With SevenNet-l3i5 (machine-learned potential), we obtain for Zr2NbCN2 (Imm2) an E_f of -1.27 eV atom⁻¹.
With SCAN, we obtain for RuRh2Al3 (No. 164) (remark: doubtful: it includes the strain energy of another functional's geometry) an E_f of -1.21 eV atom⁻¹.